DFT results

We ran DFT-r2SCAN on the (0001) Al4C7Sc2Zr2 surface [P-3m1] and found that its work function φ is 4.64 eV.
When C5Hf3Nb4 [P-1] is calculated with DFT-r2SCAN, the crystal density is 9.86 g/cm3, the formation energy ΔE_cp relative to the most competing phases is 61 meV atom⁻¹, the cohesive energy (E_coh) is 7.68 eV/atom and the electronic density of states at the Fermi level N(E_F) is 0.38 per eV per atom.
We ran HSE06 with spin-orbit coupling on orthorhombic InLaO3 [Pnma] and found that its HSE06 direct–fundamental gap difference including SOC is 0.13 eV and its HSE06 band gap reduction due to spin-orbit coupling is 0.00 eV.
When Ba4ClN2 [R-3m] is calculated with r2SCAN+rVV10, the heat of formation is -1.22 eV/atom.
When Al2Ge2O7 [C2/c] is calculated with DFT-r2SCAN, the heat of formation is -2.48 eV/atom.
When Al2As4SnZn [I-4] is calculated with r2SCAN+rVV10, the crystal density is 4.69 g/cm3, the formation energy ΔE_cp relative to the most competing phases is 4 meV atom⁻¹ and the cohesive energy (E_coh) is 3.53 eV/atom.
When the (102) surface of Ta7WSi16 [F222] is calculated with DFT-r2SCAN, the γ_surf is 2.11 J m-2.
When Li5Zn2N3 [R-3m] is calculated with r2SCANh, the cell volume per atom is 9.9 Å3/atom.
When Bi5LaS12Sb2 [P2_1/m] is calculated with r2SCAN+rVV10, the heat of formation is -0.67 eV/atom.
We ran the study of doping limits (r2SCAN, against HSE06's band edges) on NdOPZn [R-3m] and found that its E_C − E_F at the n-type doping limit is 0.41 eV and its VBM-referenced Fermi energy at the hole-doping limit is -0.58 eV.
When CaHg2O2 [C2/m] is calculated with DFT-r2SCAN, the shear modulus μ is 22 GPa and the elastic modulus is 57 GPa.
We ran DFT-r2SCAN on La4O19Pt6 [P-3m1] and found that its mass loss as O2 in the first decomposition step is 2.9 %.